Computed values

| Compound | Symmetry | System | Functional | Workfunction [eV] |
|---|---|---|---|---|
| Zn4Ni2Y | - | film with its surfaces parallel to the (100) planes, thickness t ≈ 10 Å (ordered-cell indices), Ag substitution at the outermost Zn sites | mBEEF | 4.13 |
| AgGa2Al3 | C2/m | (010) surface, 4.3 Å film | mBEEF | 4.59 |